Simulation summary

GeH(OH)3⁻(g) → GeH(OH)2(g) + OH⁻(g)
functional: ωB97M-V//ωB97X-D3(BJ)
remark: not checked against measurements; the ion is at best metastable
dissociation energy at 0 K: 2.47 eV

CI2⁺ → I⁺ + CI in the gas phase
functional: ωB97M-V//ωB97X-D3(BJ)
remark: not checked against measurements
dissociation energy at 0 K: 4.13 eV

the gas-phase dissociation SiMeI2⁻ → SiMeI⁻ + I
functional: ωB97M-V//ωB97X-D3(BJ)
remark: not checked against measurements
dissociation energy at 0 K: 3.37 eV

gas-phase dissociation CuCp(OH)⁻ (rearranged) → Cu(OH)⁻ + Cp
functional: ωB97M-V//ωB97X-D3(BJ)
remark: not checked against measurements; the double hybrid and the other functionals disagree
dissociation energy at 0 K: 3.44 eV

gas-phase dissociation AlH2Me⁺ → AlH2 + CH3⁺
functional: ωB97M-V//ωB97X-D3(BJ)
remark: not checked against measurements
dissociation energy at 0 K: 3.78 eV

the gas-phase dissociation WOCl4(AsH3)⁻ → WCl4(AsH3) + O⁻
functional: ωB97M-V//ωB97X-D3(BJ)
remark: not checked against measurements; far from the other functionals
dissociation energy at 0 K: 7.75 eV

gas-phase dissociation B(vinyl)Cl2⁺ → BCl2 + C2H3⁺
functional: ωB97M-V//ωB97X-D3(BJ)
remark: not checked against measurements
dissociation energy at 0 K: 3.39 eV

the gas-phase dissociation Mo(NMe2)2⁺ → Mo(NMe2) + NMe2⁺
functional: ωB97M-V//ωB97X-D3(BJ)
remark: not checked against measurements; a ground state's spin is unsure; the ion is taken intact, though it has a lower isomer
dissociation energy at 0 K: 6.09 eV

gas-phase dissociation AsH2(SMe)⁺ → AsH(SMe) + H⁺
functional: ωB97M-V//ωB97X-D3(BJ)
remark: not checked against measurements
dissociation energy at 0 K: 7.68 eV

gas-phase dissociation Cu(acac)(OH2)⁺ → Cu(acac) + H2O⁺, acac: acetylacetonato
functional: ωB97M-V//ωB97X-D3(BJ)
remark: not checked against measurements; the double hybrid and the other functionals disagree; a structure keeps a stray imaginary mode
dissociation energy at 0 K: 6.41 eV

gas-phase bond cleavage in BF2I⁻ yielding BF2 + I⁻
functional: ωB97M-V//ωB97X-D3(BJ)
remark: not checked against measurements
dissociation energy at 0 K: 0.84 eV

SeO2Br2⁺ → Br⁺ + SeO2Br in the gas phase
functional: ωB97M-V//ωB97X-D3(BJ)
remark: not checked against measurements; the ion is at best metastable
dissociation energy at 0 K: 2.08 eV

the gas-phase dissociation CoCl2(NCMe)⁺ → CoCl2⁺ + MeCN, NCMe: acetonitrile
functional: ωB97M-V//ωB97X-D3(BJ)
remark: not checked against measurements
dissociation energy at 0 K: 2.64 eV

gas-phase dissociation Mo(iPrCp)⁺ (rearranged) → Mo⁺ + iPrCp
functional: ωB97M-V//ωB97X-D3(BJ)
remark: not checked against measurements
dissociation energy at 0 K: 3.76 eV

the gas-phase dissociation IrBr(CO)2⁺ → IrBr(CO) + CO⁺
functional: ωB97M-V//ωB97X-D3(BJ)
remark: not checked against measurements; includes a large, rough spin-orbit shift
dissociation energy at 0 K: 7.32 eV

gas-phase dissociation Ir(MeCp)⁺ → Ir + MeCp⁺
functional: ωB97M-V//ωB97X-D3(BJ)
remark: not checked against measurements; includes a large, rough spin-orbit shift; a ground state's spin is unsure
dissociation energy at 0 K: 4.64 eV